{"formula": "SiH2CH3–H bond-breaking step SiH3CH3* → SiH2CH3* + H* on Si-terminated t-WSi2(112) with 4.0 N(CH3)2 nm⁻² preadsorbed", "case": "surface cell area 1.24 nm²", "xc": "r²SCAN+rVV10//rev-vdW-DF2", "remark": "the same calculation in rev-vdW-DF2 missed its lab check on clean surfaces' barriers", "energy barrier for the surface reaction from the adsorbed initial state [eV]": 0.84, "ETS − E(separately adsorbed products) [eV]": 1.51, "TS energy vs. gas-phase reactant [eV]": 0.53}